MnFe2 (#67), +0.8% (100) biaxial strain | PBEsol | atomic volume: 10.8 Å³ per atom
Ga2B3N3As2 (#8) | GLLB-SC | direction-averaged hole mass mh (harmonic mean): 0.280 m₀
Li8CeO6 (#148) | MACE-MPA-0 (machine-learned potential) | atomic volume: 10.0 Å³ per atom
delta-Pd2Al3 | PW91 | atomic volume: 16.5 Å³ per atom
ordered Sc0.5Al0.5N (#156) | MACE-MPA-0 (machine-learned potential) | atomic volume: 12.5 Å³ per atom
HfO (Fm-3m) | PBEsol | theoretical E_gap: 0.00 eV
MoCrC2 (P63/mmc), -3% biaxial strain in the (0001) plane | WC (remark: doubtful: the average over energy may be far from the value at the Fermi level itself, and can even change the other way) | DOS within ~0.2 eV of EF: 0.304 states/eV per atom
GeSn4SeTe4 (I4mm) | PBE | atomic volume: 31.3 Å³ per atom
Ca6VCo3O12 (#5) | PBE+U | atomic volume: 11.5 Å³ per atom
MgCuO2 (#166) | LDA (remark: doubtful: it includes the strain energy of another functional's geometry) | formation enthalpy: -1.81 eV/atom
RuTi2 (#225) | MACE-MPA-0 (machine-learned potential) | formation enthalpy: -0.13 eV/atom
AlNbO4 (#115) | r2SCAN | mass density: 5.176 g/cm3 | mean nearest-neighbour distance: 1.896 Å | cell parameter a: 3.380 Å | c: 5.165 Å | mean Al-site bond distance (CN = 4): 1.896 Å